one-shot HSE06 on r2SCAN+rVV10 orbitals and geometries predicts that the 6-cation-layer unsupported (112) slab of anatase TiO2 (space group I41/amd) (2 N substituted for 3 O, 1× per 29 Å² surface cell on each side) (remark: not checked against measurements; these methods wrongly put other TiO2 phases below rutile) has an energy relative to the bulk rutile (P42/mnm) phase and free NH3 and H2O at 0 K of 1001.8 meV per cation and a relative energy of the corresponding bulk phase (bulk rutile, P42/mnm, taken as zero) of -90.5 meV per cation.